Computed values

Task: estimate the r2SCAN+rVV10 result for a Cl atom (bonded to Ir of the surface) of reacted NbCl5 (split into Cl4Nb (on Ir and O) and Cl (on Ir)) on O-covered Ir(111) (0.25 ML, fcc sites, 2×2) (0.98 nm⁻² coverage) (remark: other products may be lower).
Answer: bond length between adsorbate Cl and surface Ir 2.29 Å and height relative to the topmost heavy atom of the surface before adsorption 1.1 Å